Formula & Symmetry & Case & Functional & Quadrupole coupling eQVzz/h of ²⁵Mg [MHz] & Net spin on the atom (in its Voronoi cell) [electrons] \\
\hline
MgO & Fm-3m & P on O's site, charge +1, spin 1, about D3d symmetry, nucleus: Mg with 5 O at 1.93 to 2.15 Å and 1 P at 2.35 Å, 2.35 Å from the atom with the most spin, mean of 6 alike & PBEsol on HSE06 geometries & -7.61 & 0.038 \\
α-quartz SiO2 & P3221 & Mg on Si's site next to a vacancy of O, charge -1, spin 1/2, about C1 symmetry, nucleus: Mg with 3 O at 1.82 to 1.85 Å, part of the defect, 3.22 Å from the atom with the most spin & PBEsol on HSE06 geometries & 29.9 & 0.086 \\